DFT (r2SCAN) run on tetragonal HfTiAuIn (space group P4mm, tetragonal) finished: Js = 0.14 T, spin polarisation at the Fermi level = 31 %
DFT (r2SCAN) run on monoclinic SrTi(AsO4)2 (space group C2/m, monoclinic) finished: B/G = 1.43, vl = 5.46 km/s, transverse speed of sound = 3.28 km/s, average acoustic velocity = 3.63 km/s, θ_Debye = 450 K, κL,min = 1.2 W/m·K
r2SCAN+U run on tetragonal Rb2CuNiCl6 (space group I4/mmm, tetragonal) finished: mean Bader basin volume V_Bader of Rb = 26.3 Å3, mean Bader basin volume V_Bader of Cu = 11.2 Å3, mean Bader basin volume V_Bader of Ni = 10.4 Å3, mean Bader basin volume V_Bader of Cl = 27.5 Å3
DFT (r2SCAN) run on RaZnCm2S5 (space group I4/mcm) finished: ΔHf = -2.0 eV atom⁻¹